Simulation summary

Formula & Symmetry & Method & Result \\
\hline
monoclinic C4H2N5NaO & P2_1/c, No. 14 & r2SCAN+rVV10 & O NQCC (absolute value) 8.13 MHz; highest pure quadrupole resonance frequency of oxygen 2.22 MHz \\
orthorhombic Ca2ZnSb & Amm2, No. 38 & r2SCAN+rVV10 & Sb NQCC (absolute value) 130 MHz; highest pure quadrupole resonance frequency of antimony 38.8 MHz \\
trigonal BaMgPd2Zn2 & P-3m1, No. 164 & r²SCAN & Mg NQCC (absolute value) 4.64 MHz; highest pure quadrupole resonance frequency of magnesium 1.39 MHz; electric field gradient (EFG) Vzz at palladium nuclei 3.33 ×10²¹ V/m²; electric field gradient asymmetry η at the palladium nucleus 0.00; Pd NQCC (absolute value) 53.1 MHz; highest pure quadrupole resonance frequency of palladium 15.9 MHz \\
monoclinic C6H6NO6PZn & P2_1/m, No. 11 & r2SCAN+rVV10 & Zn NQCC (absolute value) 5.80 MHz; highest pure quadrupole resonance frequency of zinc 1.54 MHz; electric field gradient (EFG) Vzz at phosphorus nuclei 1.66 ×10²¹ V/m²; electric field gradient asymmetry η at the phosphorus nucleus 0.59 \\
RbReF8 & P4/nmm & r²SCAN & Re NQCC (absolute value) 1107 MHz; highest pure quadrupole resonance frequency of rhenium 332 MHz \\
tetragonal Ag2MnAlSe4 & I-4, No. 82 & r2SCAN+rVV10 & Al NQCC (absolute value) 0.318 MHz; highest pure quadrupole resonance frequency of aluminum 0.095 MHz; electric field gradient (EFG) Vzz at selenium nuclei 5.09 ×10²¹ V/m²; electric field gradient asymmetry η at the selenium nucleus 0.27 \\
orthorhombic BaMgH3F & Cmcm, No. 63 & r²SCAN & Mg NQCC (absolute value) 8.92 MHz; highest pure quadrupole resonance frequency of magnesium 2.63 MHz; electric field gradient (EFG) Vzz at fluorine nuclei 3.47 ×10²¹ V/m²; electric field gradient asymmetry η at the fluorine nucleus 0.44 \\
monoclinic InTaVO6 & C2/c, No. 15 & r2SCAN+U & Ta NQCC (absolute value) 1201 MHz; highest pure quadrupole resonance frequency of tantalum 240 MHz; electric field gradient (EFG) Vzz at vanadium nuclei 5.56 ×10²¹ V/m²; electric field gradient asymmetry η at the vanadium nucleus 0.21; V NQCC (absolute value) 6.99 MHz; highest pure quadrupole resonance frequency of vanadium 1.49 MHz \\
tetragonal Mg30NiAlO32 & P4/mmm, No. 123 & r2SCAN+U & Al NQCC (absolute value) 14.6 MHz; highest pure quadrupole resonance frequency of aluminum 4.39 MHz \\
triclinic C4H11AuBIN2 & P-1, No. 2 & r2SCAN+rVV10 & I NQCC (absolute value) 928 MHz; highest pure quadrupole resonance frequency of iodine 278 MHz \\
monoclinic Ti3Ta2Co2 & C2/m, No. 12 & r²SCAN & Co NQCC (absolute value) 50.7 MHz; highest pure quadrupole resonance frequency of cobalt 9.69 MHz \\
tetragonal HfNb2Ge2 & P4/mbm, No. 127 & r²SCAN & Nb NQCC (absolute value) 17.2 MHz; highest pure quadrupole resonance frequency of niobium 2.86 MHz; electric field gradient (EFG) Vzz at germanium nuclei 5.32 ×10²¹ V/m²; electric field gradient asymmetry η at the germanium nucleus 0.62; Ge NQCC (absolute value) 25.2 MHz; highest pure quadrupole resonance frequency of germanium 4.07 MHz \\
FrLa2AgS4 & Cmcm & r2SCAN+rVV10 & La NQCC (absolute value) 19.1 MHz; highest pure quadrupole resonance frequency of lanthanum 4.09 MHz \\
orthorhombic Sc2ZrPt3 & Cmmm, No. 65 & r²SCAN & Zr NQCC (absolute value) 4.80 MHz; highest pure quadrupole resonance frequency of zirconium 1.28 MHz \\
monoclinic CsKZnCl4 & P2_1/m, No. 11 & r2SCAN+rVV10 & K NQCC (absolute value) 1.83 MHz; highest pure quadrupole resonance frequency of potassium 1.04 MHz; electric field gradient (EFG) Vzz at zinc nuclei 1.41 ×10²¹ V/m²; electric field gradient asymmetry η at the zinc nucleus 0.57; Zn NQCC (absolute value) 4.17 MHz; highest pure quadrupole resonance frequency of zinc 1.18 MHz \\
tetragonal Cs2Sr2SbP & P4mm, No. 99 & r2SCAN+rVV10 & Sb NQCC (absolute value) 76.0 MHz; highest pure quadrupole resonance frequency of antimony 22.8 MHz; electric field gradient (EFG) Vzz at phosphorus nuclei 0.87 ×10²¹ V/m²; electric field gradient asymmetry η at the phosphorus nucleus 0.00 \\